## a-HfO₂ with an OH site density of 6.7 sites/nm², reaction O-H* + HfCp(OMe)3 → O-Hf(C5H5)(OMe)2* + MeOH (HfCp(OMe)3 = (cyclopentadienyl)trimethoxohafnium), 1.19 nm² of surface per supercell
ωB97M-V//r2SCAN+rVV10 results
remark: not checked against measurements; includes a surface proton's move; one patch of a glass that a learned potential made
ΔE_rxn (separated reactants → adsorbed products): -2.10 eV
reaction energy including product desorption, relative to the separated reactants: -1.50 eV
desorption energy of the gaseous by-product: 0.59 eV

## H-covered Si(111), reaction Si2H6(g) + H* → Si2H5* + H2(g) (exchange with a surface group; the molecule's Si atom gives one of its own H atoms to the leaving group, and takes the surface's) at a surface Si atom, 1.15 nm² cell
transition-state theory on HSE06-D3(BJ)//r2SCAN+rVV10 results
remark: not checked against measurements
log_10 k(800 °C) for barrier crossing by the adsorbed reactant (k in s⁻¹): 4.0

## gas-phase reaction PbCl2 → PbCl + Cl
r2SCAN-D4//PBE0-D3(BJ) results
remark: spin-orbit coupling is treated only roughly
bond-breaking enthalpy at 298 K: 332.9 kJ/mol

## beta-gallia, defect pair of a nitrogen dopant on an oxygen site and a hydrogen interstitial defect, ground-state structure at each charge state q
HSE06 results
remark: not checked against measurements
change in defect formation energy at -1.5% volumetric strain under hydrostatic deformation, charge state 0: 53 meV
change in defect formation energy at +1.5% volumetric strain under hydrostatic deformation, charge state 0: -52 meV
change in defect formation energy at -2% biaxial strain in the (001) plane for charge state 0: 65 meV
change in defect formation energy at +2% biaxial strain in the (001) plane for charge state 0: -66 meV
ΔE_f (q = 0) at -1% strain under uniaxial stress along [100]: -5 meV
ΔE_f (q = 0) at +1% strain under uniaxial stress along [100]: 6 meV

## EI fragmentation La(SiH₃)Cl₂ + e⁻ → [SiH₃]⁺ + LaCl₂ + 2e⁻ (gas phase)
r2SCAN-D4//ωB97X-D3(BJ) results
remark: not checked against measurements
reaction threshold energy from thermochemistry at 0 K: 10.53 eV

## aqueous cleavage of the Si-N bond of SiH-NH at a corner of the cage Si4(NH)6, whose other corners bear H (a cluster model of silicon nitride) by water, associative mechanism, in pure water, 3 extra water molecules treated explicitly
ωB97M-V/SMD//B3LYP-D4 results
remark: this method missed its lab check
Gibbs free energy of the reactant complex relative to the separated reactants at 25 °C: 10.7 kJ/mol
free energy of TS1 (Si–O formation with H transfer) relative to the isolated reactants at 25 °C: 79.4 kJ/mol
ΔG(separated reactants → intermediate adduct) at 25 °C: 34.9 kJ/mol
Gibbs energy at 25 °C of the second transition state, where the silicon–nitrogen bond breaks, referenced to infinitely separated reactants: 35.0 kJ/mol
Gibbs energy ΔG of the post-reactive complex relative to the reactants at infinite separation (25 °C): -93.6 kJ/mol

## clean NiAl(110) surface, Cl atom (bonded to Al, and to Al of the surface) of intact adsorbed AlMe2Cl, θ = 1.08 nm⁻²
r2SCAN ΔSCF on r2SCAN+rVV10 geometries results
remark: its lab check passed, but had no case like this
Cl 2p3/2 core-electron binding energy (CEBE) from E_F on a scale anchored to one measured line: 198.65 eV

## titanium disilicide (TiSi₂) in Fddd, C54, lattice parameters b < a < c, under purely uniaxial tensile stress in the [010] direction
r2SCAN results
d(Ti–Si) of the most stretched bond at tensile strain ε = 0%: 2.740 angstrom
d(Ti–Si) of the most stretched bond at tensile strain ε = 1%: 2.761 angstrom
d(Ti–Si) of the most stretched bond at tensile strain ε = 2.5%: 2.794 angstrom
d(Ti–Si) of the most stretched bond at tensile strain ε = 5%: 2.849 angstrom
d(Ti–Si) of the most stretched bond at tensile strain ε = 7.5%: 2.905 angstrom
d(Ti–Si) of the most stretched bond at tensile strain ε = 10%: 2.961 angstrom

## gas-phase dissociative electron attachment e⁻ + GeCl3(OMe) → GeCl3 + OCH3⁻
B2GP-PLYP-D3(BJ)//ωB97X-D3(BJ) results
remark: not checked against measurements
reaction threshold energy from thermochemistry at 0 K: 2.20 eV

## isolated neutral O–Ti diatomic system, most stable electronic state found within the spin-unrestricted approach
scalar-relativistic r2SCAN results
2M_S at R = 0.4 Å: 0.00
2M_S at R = 0.45 Å: 2
2M_S at R = 0.5 Å: 2
2M_S at R = 0.6 Å: 4
2M_S at R = 0.7 Å: 2
2M_S at R = 0.8 Å: 2

## WCl₅* + AlH₃* → AlH₃Cl* + WCl₄* on W(110)
rev-vdW-DF2 results
remark: this method missed its lab check; the barrier may be far too high, as the path may not begin at the reactant's lowest pose; only an estimate, as no saddle converged
activation barrier from reactants adsorbed at infinite separation: 1.26 eV

## B3-type GaN with cation-site occupancies of 16.7% Be and 16.7% Sn, no applied stress, one SQS realization with cell contents Ga₃₂Be₈Sn₈N₄₈
r2SCAN+rVV10 results
average volume per cation: 22.49 Å^3

## gas-phase reaction WOCl2 → WOCl + Cl
a collision-limit estimate on ωB97M(2)//PBE0-D3(BJ) with Lindemann falloff results
remark: not checked against measurements; a ground state's spin is unsure
lg(k_upper / s⁻¹) at 300 °C, 100 Pa of N₂: -27.1

## gaseous TaCl2(OEt), name: dichloro(ethoxo)tantalum
ωB97M-V//ωB97X-D3(BJ) results
contribution of tantalum 5d atomic orbitals to the molecular orbital holding the excess electron in the relaxed anion: 50 %
contribution of tantalum 6s atomic orbitals to the molecular orbital holding the excess electron in the relaxed anion: 42 %
proportion of the added electron's orbital lying outside the occupied shells of the free atoms at the optimized anion geometry: 5 %
RMS radius of the excess-electron orbital in the relaxed anion: 2.0 angstrom

## gas-phase dissociation InMe2(tBu)⁺ → InMe(tBu) + CH3⁺
ωB97M-V//ωB97X-D3(BJ) results
remark: not checked against measurements
dissociation energy at 0 K: 5.38 eV

## sinoite (disilicon dinitride oxide), defect pair of a boron dopant on a silicon site and a hydrogen interstitial defect, charge -1, spin 1/2, about C1 symmetry, nucleus: B with 1 O at 1.48 Å and 3 N at 1.59 to 1.61 Å, part of the defect, 2.97 Å from the atom with the most spin
DD-PBE0 on HSE06 geometries results
remark: this charge is never the stable one
a_iso(¹¹B): -0.46 MHz
A_dip(¹¹B) (A∥ = A_iso + 2A_dip): 0.86 MHz
C_Q(¹¹B): 0.25 MHz
integrated spin magnetization in the atom's Voronoi volume: 0.000 electrons